DFT results

compound; space group; system; theory; remark; result
monoclinic SnBrI3; #4; -; r2SCAN+D3(BJ); -; ΔH_f -0.77 eV atom⁻¹
cubic TiAl7 intermetallic; #225; -; rSCAN; -; atomic volume 15.9 Å^3/atom
monoclinic cesium aluminum selenide (CsAlSe3); #9; ε_biax = +1.6% in the (001) plane, all other strains zero; HSE; -; mean nearest-neighbour distance 2.654 angstrom
rhombohedral palladium mercury fluoride (PdHgF6); #148; -; TASK; -; conduction-band effective mass 2.70 mₑ
monoclinic Cd3MgSeTe3; #8; -; GGA-PBEsol; -; B_0 42 GPa
orthorhombic PbGe2S6; #43; -; RS-DDH; doubtful: the result may owe much to the strain of another method's geometry; calculated smallest direct gap 1.395 eV
tetragonal Au3AgCu2 intermetallic; #123; -; r²SCAN; -; lowest zone-center optical phonon frequency (negative if imaginary) 46.65 cm⁻¹
tetragonal indium aluminum phosphide (In4AlP5); #119; -; WC; -; orientationally averaged effective hole mass (harmonic average) 0.175 mₑ